Simulation summary

According to r2SCAN meta-GGA, monoclinic ScIn2N3 [Cm] has a volumetric mass density of 6.21 g/cc, an E_hull (compound itself excluded from the hull) of 94 meV per atom, a cohesive energy Ec of 4.56 eV per atom and a total DOS at the Fermi energy of 0.01 per eV per atom. According to r2SCAN+rVV10, the (3 1 1) surface plane of cubic Ba2ZnTeO6 [Fm-3m] has a surface formation energy of 1.43 J/m2.